First-principles data

| formula | system | functional | remark | energy change on adsorption of the intact molecule (negative if bound) [eV] |
|---|---|---|---|---|
| methylated a-SiO2 (SiOCH model) with 2.8 Si-CH3 and 1.4 OH per nm² | acetic acid adsorbed, surface cell area 1.45 nm² | r²SCAN+rVV10 | not checked against measurements; a lower, reacted state exists; one patch of a glass that a learned potential made; the slab may have a lower form | -0.85 |